| Compound | Symmetry | Theory | Result |
|---|---|---|---|
| HfNbSn | I4/mmm, no. 139 | DFT-r2SCAN | field gradient Vzz (Hf) -16.8 ×10²¹ V/m²; field gradient's asymmetry (Hf) 0.00; quadrupole coupling size (Hf) 1369 MHz; highest NQR line (Hf) 293 MHz; field gradient Vzz (Nb) -5.08 ×10²¹ V/m²; field gradient's asymmetry (Nb) 0.41 |
| Ni2RhCu2 | C2/m, no. 12 | DFT-r2SCAN | field gradient Vzz (Cu) 0.72 ×10²¹ V/m²; field gradient's asymmetry (Cu) 0.84; quadrupole coupling size (Cu) 3.81 MHz; highest NQR line (Cu) 2.12 MHz |
| Ca3MgCu | P21/m, no. 11 | DFT-r2SCAN | field gradient Vzz (Mg) 0.47 ×10²¹ V/m²; field gradient's asymmetry (Mg) 0.95; quadrupole coupling size (Mg) 2.25 MHz; highest NQR line (Mg) 0.599 MHz; field gradient Vzz (Cu) -2.41 ×10²¹ V/m²; field gradient's asymmetry (Cu) 0.64 |
| Ta4Nb5Pd | P4/mmm | DFT-r2SCAN | field gradient Vzz (Pd) -8.23 ×10²¹ V/m²; field gradient's asymmetry (Pd) 0.00; quadrupole coupling size (Pd) 131 MHz; highest NQR line (Pd) 39.4 MHz |
| Ba2AgO2F2 | I4/mmm, no. 139 | DFT-r2SCAN | field gradient Vzz (Ag) 11.3 ×10²¹ V/m²; field gradient's asymmetry (Ag) 0.00; field gradient Vzz (Ba) -5.07 ×10²¹ V/m²; field gradient's asymmetry (Ba) 0.00; quadrupole coupling size (Ba) 29.0 MHz; highest NQR line (Ba) 14.5 MHz |
| C13H13AgN4O3S | P-1, no. 2 | r²SCAN+rVV10 | field gradient Vzz (Ag) -20.5 ×10²¹ V/m²; field gradient's asymmetry (Ag) 0.38; field gradient Vzz (S) 0.67 ×10²¹ V/m²; field gradient's asymmetry (S) 0.35; quadrupole coupling size (S) 1.12 MHz; highest NQR line (S) 0.571 MHz |
| C10H17AuCuN6O | P-1, no. 2 | r²SCAN+rVV10 | field gradient Vzz (Cu) -8.06 ×10²¹ V/m²; field gradient's asymmetry (Cu) 0.27; quadrupole coupling size (Cu) 42.9 MHz; highest NQR line (Cu) 21.7 MHz; field gradient Vzz (O) 10.7 ×10²¹ V/m²; field gradient's asymmetry (O) 0.91 |
| RbTe3O6F | R-3, no. 148 | DFT-r2SCAN | field gradient Vzz (Rb) -1.49 ×10²¹ V/m²; field gradient's asymmetry (Rb) 0.00; quadrupole coupling size (Rb) 4.80 MHz; highest NQR line (Rb) 2.40 MHz; field gradient Vzz (Te) -53.2 ×10²¹ V/m²; field gradient's asymmetry (Te) 0.13 |
| Ba2Sr3Si7 | P-62m, no. 189 | DFT-r2SCAN | field gradient Vzz (Ba) -4.67 ×10²¹ V/m²; field gradient's asymmetry (Ba) 0.00; quadrupole coupling size (Ba) 26.7 MHz; highest NQR line (Ba) 13.3 MHz; field gradient Vzz (Sr) 1.04 ×10²¹ V/m²; field gradient's asymmetry (Sr) 0.83 |
| Sc3Cu2Ga | P4/mmm | DFT-r2SCAN | field gradient Vzz (Cu) 0.94 ×10²¹ V/m²; field gradient's asymmetry (Cu) 0.00; quadrupole coupling size (Cu) 4.97 MHz; highest NQR line (Cu) 2.49 MHz; field gradient Vzz (Ga) -3.37 ×10²¹ V/m²; field gradient's asymmetry (Ga) 0.00 |
| Sc4MgRu2Ga | R-3m, no. 166 | DFT-r2SCAN | field gradient Vzz (Mg) -0.28 ×10²¹ V/m²; field gradient's asymmetry (Mg) 0.00; quadrupole coupling size (Mg) 1.35 MHz; highest NQR line (Mg) 0.404 MHz; field gradient Vzz (Ru) -1.41 ×10²¹ V/m²; field gradient's asymmetry (Ru) 0.00 |
| C12H12CoS | C2, no. 5 | r²SCAN+rVV10 | field gradient Vzz (Co) 12.3 ×10²¹ V/m²; field gradient's asymmetry (Co) 0.98; quadrupole coupling size (Co) 125 MHz; highest NQR line (Co) 24.0 MHz; field gradient Vzz (S) 15.4 ×10²¹ V/m²; field gradient's asymmetry (S) 0.47 |